Within r2SCAN ΔSCF, O substituting for P (O(P)) in zinc-blende indium phosphide (space group F-43m) (charge +1, atom: P with 4 In at 2.56 to 2.59 Å, 4.1 Å from the defect) (remark: such values missed their lab check, which had only other elements; one k-point can split like atoms by about 0.3 eV) is found to have a core-level P 2p binding-energy shift (relative to the perfect crystal) of 0.26 eV, an initial-state part of the P 2p shift (relative to the perfect crystal) of 0.28 eV and a final-state (screening) part of the P 2p shift (relative to the perfect crystal) of -0.02 eV.